DFT results

detailed balance with unit sticking on rev-vdW-DF2 predicts that c-CH₂CH₂CH₂CHCH/Mo(110) (remark: this method missed its lab check on binding energies) has a log10 of the desorption rate constant in s⁻¹ at 200 °C of -1.8, a log10 of the desorption rate constant in s⁻¹ at 300 °C of 1.6 and a log10 of the desorption rate constant in s⁻¹ at 400 °C of 4.0.